DFT results

rev-vdW-DF2//r2SCAN+rVV10 run on wurtzite CoO(0001) with 5.7 bridging OH per nm² (a model of native cobalt oxide), reaction O-H* + Mo(C6H6)2 → O-Mo(C6H6)(C6H6·H)*, cell footprint 1.40 nm² (remark: r2SCAN+rVV10 missed its lab check on barriers; a lower path may exist; this method nearly closes the oxide's gap) finished: reaction barrier from the adsorbed state = 1.58 eV
rev-vdW-DF2//r2SCAN+rVV10 run on bare C54-TiSi2(001), reaction Hf(NMe2)4 → C8H23HfN4* + H* (by C-H scission; Hf(NMe2)4 = tetrakis(dimethylamido)hafnium) at a full inhibitor layer of acetic acid (bound by AcOH → C2H3O2* + H*; 3.2 per nm²), less one molecule per cell,, 1.57 nm² cell (remark: not checked against measurements; the slab has a lower form) finished: reaction barrier from the adsorbed state = 1.54 eV
RPBE//r2SCAN+rVV10 run on clean (111) facet of Cu, reaction C3H7O* → C3H6O + H* at a full inhibitor layer of isopropanol (bound by iPrOH → C3H7O* + ½ H2; 3.4 per nm²), cell footprint 1.48 nm² (remark: r2SCAN+rVV10 missed its lab check on layers' densities and losses) finished: reaction barrier = 1.17 eV, E_rxn, adsorbed final state = 0.22 eV, reaction energy ΔE, products fully separated = -0.28 eV, gaseous product desorption energy = -0.50 eV
rev-vdW-DF2//r2SCAN+rVV10 run on bare TiN(100) surface, reaction Ru(EtCp)(NC4H4) → C11H12NRu* + H* (by C-H scission, on the surface's metal atoms; Ru(EtCp)(NC4H4) = (ethylcyclopentadienyl)(pyrrolyl)ruthenium) at a full inhibitor layer of bis(dimethylamino)dimethylsilane (bound by SiMe2(NMe2)2 → SiC4H12N* + C2H6N*; 1.1 per nm²), cell footprint 1.78 nm² (remark: not checked against measurements; an unconfirmed saddle; its electronic state is in doubt) finished: reaction barrier from the adsorbed state = 1.85 eV